Computed values

According to HSE06+BSE, ordered KAlSe1.5S0.5 (space group P1) has an optical reflectance for 589 nm light of 14.08 % and a n(589 nm) of 2.201.
At the DFT-PBEsol level, Nb2V3Ru (space group Cmmm) shows an optical reflectance for 589 nm light of 61.88 %, a n(193 nm) of 0.917 and an imaginary part of the refractive index at 193 nm of 2.516.
At the SCAN0 level, Zn2CdS2Se (space group Cmc21) shows an optical reflectance for 589 nm light of 15.34 %, a n(589 nm) of 2.287, an imaginary part of the refractive index at 589 nm of 0.000, a n(193 nm) of 3.086 and an imaginary part of the refractive index at 193 nm of 1.148.
At the DFT (r2SCAN) level, ordered VMo0.5W0.5O5 (space group P-4) (remark: doubtful) shows an optical reflectance for 589 nm light of 21.23 %, a n(589 nm) of 2.531, an imaginary part of the refractive index at 589 nm of 0.620, a n(193 nm) of 1.657 and an imaginary part of the refractive index at 193 nm of 1.468.
At the DFT-PBEsol level, Zr4GaC (space group P4/mcc) shows an optical reflectance for 589 nm light of 57.79 %, a n(589 nm) of 2.545, an imaginary part of the refractive index at 589 nm of 3.399, a n(193 nm) of 1.984 and an imaginary part of the refractive index at 193 nm of 2.458.
According to DFT (r2SCAN), BaCoSeSO8 (space group Cm) has an optical reflectance for 589 nm light of 8.396 %, a n(589 nm) of 1.816, an imaginary part of the refractive index at 589 nm of 0.001, a n(193 nm) of 2.019 and an imaginary part of the refractive index at 193 nm of 0.452.
At the DFT-PBEsol level, Hf3TiC3N (space group Amm2) shows an optical reflectance for 589 nm light of 36.46 %, a n(589 nm) of 3.209, an imaginary part of the refractive index at 589 nm of 1.577, a n(193 nm) of 2.092 and an imaginary part of the refractive index at 193 nm of 1.946.
According to DFT-PBEsol, V3InO6 (space group R3) has an optical reflectance for 589 nm light of 19.30 %, a n(589 nm) of 2.224, an imaginary part of the refractive index at 589 nm of 0.793, a n(193 nm) of 2.314 and an imaginary part of the refractive index at 193 nm of 1.540.
According to DFT-PBEsol, Ta2NbMoB4 (space group Amm2) has an optical reflectance for 589 nm light of 49.85 %, a n(589 nm) of 2.991 and a n(193 nm) of 1.963.
According to DFT (LDA), ordered SrTa0.5Nb0.5O3 (space group Fm-3m) has an optical reflectance for 589 nm light of 11.32 %, a n(589 nm) of 0.799, an imaginary part of the refractive index at 589 nm of 0.606, a n(193 nm) of 2.354 and an imaginary part of the refractive index at 193 nm of 1.659.
According to DFT-PBEsol, SrCaCu4O6 (space group Pmm2) has an optical reflectance for 589 nm light of 21.35 %, a n(589 nm) of 1.497, an imaginary part of the refractive index at 589 nm of 1.174, a n(193 nm) of 1.470 and an imaginary part of the refractive index at 193 nm of 1.035.
At the r2SCAN-L level, Pd3Si4 (space group C2/m) shows an optical reflectance for 589 nm light of 53.52 %, a n(589 nm) of 3.176, an imaginary part of the refractive index at 589 nm of 3.145, a n(193 nm) of 1.609 and an imaginary part of the refractive index at 193 nm of 2.216.